Crystal; Symmetry; Functional; Result
NaLiCeF6; P-31c; DFT-HSE06; "calculated minimum vertical gap between the valence and conduction bands 5.33 eV; calculated SOC-corrected band gap 5.20 eV; calculated smallest direct gap including spin–orbit coupling (SOC) 5.20 eV"
monoclinic SnAg3F7; Cm, No. 8; DFT-r2SCAN; "C44 15.0 GPa; C55 11.1 GPa; C66 12.4 GPa; C15 13.7 GPa; C25 5.1 GPa; C35 8.8 GPa"
tetragonal AlGaSrTe4; P4/nbm, No. 125; r²SCAN+rVV10; "in-plane (ab) electron effective mass 0.28 m0; m_e* along c 0.24 m0"
Cu8Zn2Al; Immm; DFT-r2SCAN; "R(450 nm) 50 %; R(550 nm) 75 %; R(633 nm) 87 %; R(650 nm) 88 %"